Computed values

Q: What does revTPSS give for SrGe3Te4 (Pm) (remark: doubtful: it includes the strain energy of another functional's geometry)?
A: The ΔHf is -0.49 eV/atom.

Q: What does PBEsol give for Co3Fe2Ni2 (Imm2) (at 15 GPa)?
A: The mean atomic volume is 9.8 Å³/atom.

Q: What does vdW-DF-cx give for SnCdSSe (Pm, No. 6) (on the lattice of SnGeSSe)?
A: The density of states within about 0.2 eV of the Fermi energy is 0.064 states/eV per atom.

Task: estimate the HSE06 result for HgS (R3m) (on the lattice of CdS).
Answer: computed Eg (direct) 0.478 eV
In the lab, unstrained HgS (α (cinnabar, hexagonal), P3121) shows a band gap of 2.0 eV.

Task: estimate the PET-OMat-S (machine-learned potential) result for Ti2Ir2Co2MgGa (P-4m2, No. 115) (remark: without LO-TO splitting).
Answer: ω_max(Γ) 366 cm⁻¹

Q: What does GW (G₀W₀@HSE06) give for In3Ga2As2Sb3 (C2, No. 5) (on the lattice of In3Ga2P2Sb3)?
A: The computed Eg (direct) is 0.929 eV.

Task: estimate the SevenNet-l3i5 (machine-learned potential) result for Co3Ni5Sn4 (P3m1, No. 156).
Answer: mean atomic volume 13.9 Å³/atom

Task: estimate the AM05 result for δ-AuSn (P63/mmc, No. 194) (+1% biaxial strain in the (0001) plane).
Answer: density of states within about 0.2 eV of the Fermi energy 0.334 states/eV per atom, Fermi-surface average of vF 11.64 10⁵ m/s, energy difference ΔE with respect to the unstrained lattice 2.139 meV/atom and mean in-plane normal stress in the tension-positive convention 1.511 GPa